{"formula": "dissociation of adsorbed H2 into 2 adsorbed H atoms on Ru(0001) at an I precoverage of 5.9 nm⁻²", "case": "1.02 nm² surface supercell", "xc": "harmonic transition-state theory on optB88-vdW//rev-vdW-DF2", "remark": "the same calculation in rev-vdW-DF2 missed its lab check on clean surfaces' barriers", "log10 of the forward rate constant in s⁻¹ at 200 °C": 12.7, "log10 of the forward rate constant in s⁻¹ at 300 °C": 12.8, "log10 of the forward rate constant in s⁻¹ at 400 °C": 12.9, "log10 of the site-normalized backward rate constant in s⁻¹ at unit coverages, 300 °C": 11.7, "log10 of the unblocked reaction probability per gas-surface encounter at 300 °C (no blocking by the layer)": 0.0}
{"formula": "the reaction Al(CH3)3* → Al(CH3)2* + CH3* on Mo(110) precovered with 7.1 CH3 per nm²", "case": "1.12 nm² cell", "xc": "harmonic transition-state theory on optB88-vdW//rev-vdW-DF2", "remark": "the same calculation in rev-vdW-DF2 missed its lab check on clean surfaces' barriers; the layer rearranges into a higher form than its reference, and a lower one may exist; getting through the layer probably has a higher barrier; may be too fast, as any rise to the separated fragments isn't counted", "log10 of the forward rate constant in s⁻¹ at 200 °C": 0.0, "log10 of the forward rate constant in s⁻¹ at 300 °C": 1.7, "log10 of the forward rate constant in s⁻¹ at 400 °C": 3.0, "log10 of the unblocked reaction probability per gas-surface encounter at 300 °C (no blocking by the layer)": -9.8}
{"formula": "reaction Rh(acac)3* + O* → Rh(CH3C(O)CHC(CH2)O)(acac)2* + OH* on Rh(111) precovered with 5.1 O per nm²", "case": "1.57 nm² cell, acac: acetylacetonate", "xc": "harmonic transition-state theory on RPBE//rev-vdW-DF2", "remark": "may be too fast, as any rise to the separated fragments isn't counted", "log10 of the forward reaction rate per site in s⁻¹ at unit coverages and 200 °C": 2.4, "log10 of the forward reaction rate per site in s⁻¹ at unit coverages and 300 °C": 4.3, "log10 of the forward reaction rate per site in s⁻¹ at unit coverages and 400 °C": 5.7}